| Compound | Symmetry | Case | Theory | Remark | Result |
|---|---|---|---|---|---|
| Al7BN8 | Cm | Pb replacing B, chemically ordered alloy, elemental reservoirs (Δμi = 0 for all species) | HSE06 | not checked against measurements | formation energy with the Fermi level at midgap 3.47 eV; stable charge state q at midgap EF 1 e; defect formation energy ΔHD,q (q = +1, EF = EV) 0.95 eV; defect formation energy ΔHD,q (q = 0, EF = EV) 3.75 eV; defect formation energy ΔHD,q (q = -1, EF = EV) 6.58 eV |
| gas-phase ligand exchange between PtH3F3 and SiH4 to form PtH4F2 and SiH3F | - | - | ωB97X-D3(BJ) | - | reacting Si-H bond distance in reactant 2 1.48 Å; Mayer's bond order for the reacting silicon-hydrogen bond in the second-listed reactant 0.96; Hirshfeld partial charge on the Si atom of the second reactant 0.29 e |